First-principles data

We ran DFT-r2SCAN on SrCaF₄ in P4/mmm (temperature: 300 K) and found that its frequency below which heat is carried (50%) is 80 cm-1 and its frequency below which heat is carried (90%) is 242 cm-1.

When RbIn₃S₅ in P2/m (temperature: 300 K) is calculated with r2SCAN+rVV10, the frequency below which heat is carried in 100 nm grains (50%) is 65 cm-1 and the frequency below which heat is carried in 100 nm grains (90%) is 226 cm-1.

We ran r2SCAN+SOC on hole carriers in In₃GaO₆ in Cmc2₁ (remark: The undoped crystal's own electrons and holes change the coefficient by 10 μV/K or more up to 10¹⁸ per cm³ at 900 K, and the second set's often at heavier doping and lower temperature too. Those values hang on the gap, and on giving electrons and holes the same relaxation time. r2SCAN usually makes a gap too narrow. HSE06 gives these bands a gap of 2.24 eV) and found that its Seebeck coefficient at 900 K (doping 1e+18 per cm³) is 756 μV/K, its Seebeck coefficient at 900 K (doping 1e+19 per cm³) is 568 μV/K, its Seebeck coefficient at 900 K (doping 1e+20 per cm³) is 370 μV/K and its Seebeck coefficient at 900 K (doping 1e+21 per cm³) is 171 μV/K.

When hole carriers in Sr₆SeS₅ in C2/m is calculated with r2SCAN+SOC, the highest power factor over relaxation time (with a coefficient of at least 100 microvolt per K, 300 K) is 7.3 ×10¹⁰ W/(m K² s).